{"compound": "Mg5CdSSe5", "space_group": "P31m", "method": "hybrid DFT (HSE06)", "remark": "doubtful: it includes the strain energy of another functional's geometry", "excess enthalpy over a mechanical mixture of P31m Cd6SSe5 and P31m Mg6SSe5 [meV/atom]": 3.337}